Computed values

At the PBEsol level, wurtzite AlN with B on 8.33% of the cation sites and Gd on 8.33% of the cation sites (stress-free, one quasi-random Al40B4Gd4N48 cell, single domain) (remark: not checked against measurements) shows a piezoelectric constant e33 of 1.79 C/m², a piezoelectric constant e31 of -0.41 C/m², a piezoelectric constant e15 of -0.34 C/m² and a piezoelectric constant e31,f of a clamped film of -1.09 C/m².
According to r2SCAN+rVV10, MoO2Br2 adsorbed on Cu2O(100) with 5.6 bridging OH/nm² (model of native copper oxide) (1.43 nm² periodic slab model) (remark: an electron probably moves on adsorption) has a change in the cell's dipole moment on adsorption (positive if its positive end points outward) of -0.58 e Å, a zero-point correction to the adsorption energy of 0.01 eV and a harmonic entropy of adsorption (250 °C, 1 bar) of -187 J/(mol K).